Calculated properties

Ni3Mo (P6_3/mmc, #194)
functional: BEEF-vdW
density of states within about 0.2 eV of the Fermi level: 1.159 states/eV per atom

HfPbSe3Te (P3m1), +2.4% biaxial strain in the (0001) plane, other dimensions held
functional: LDA
density of states within about 0.2 eV of the Fermi level: 0.239 states/eV per atom

AlZn4Pt2Si (P-6m2, #187)
functional: r2SCAN+SOC
density of states within about 0.2 eV of the Fermi level: 0.142 states/eV per atom

Pd3Ti2 (C2/m, #12)
functional: r2SCAN
density of states within about 0.2 eV of the Fermi level: 0.927 states/eV per atom

BaGeAs (P-6m2, #187)
functional: r2SCAN
remark: doubtful
density of states within about 0.2 eV of the Fermi level: 0.419 states/eV per atom
mean Fermi velocity: 6.633 10⁵ m/s

LaNi3Cu2 (P6/mmm), -1.2% biaxial strain in the (0001) plane
functional: optB88-vdW
density of states within about 0.2 eV of the Fermi level: 0.590 states/eV per atom
energy relative to the unstrained cell: 3.169 meV/atom
mean in-plane stress, positive in tension: -2.912 GPa

GaCuNiLa (R3m, #160), uniaxially strained by +3% along [1-100], zero transverse strain
functional: r2SCAN
density of states within about 0.2 eV of the Fermi level: 0.675 states/eV per atom
mean Fermi velocity: 3.986 10⁵ m/s
energy relative to the unstrained cell: 7.831 meV/atom
uniaxial stress, positive in tension: 4.229 GPa

TiNb3TaN5 (P3m1, #156)
functional: TM
density of states within about 0.2 eV of the Fermi level: 0.313 states/eV per atom

CuCdLaCa (F-43m, #216)
functional: LDA
density of states within about 0.2 eV of the Fermi level: 0.738 states/eV per atom
mean Fermi velocity: 3.858 10⁵ m/s
shear modulus (Hill average): 21.70 GPa
Young's modulus (Hill average): 57.55 GPa
elastic constant C11: 77.94 GPa
elastic constant C12: 43.70 GPa

Ag2Ni3In (R-3m), on the lattice of Mg2Ni3In
functional: WC
density of states within about 0.2 eV of the Fermi level: 0.795 states/eV per atom

Sr2IrRhIn4 (Amm2)
functional: r2SCAN
density of states within about 0.2 eV of the Fermi level: 0.501 states/eV per atom

Y3GaN (Pm-3m)
functional: vdW-DF2
density of states within about 0.2 eV of the Fermi level: 0.427 states/eV per atom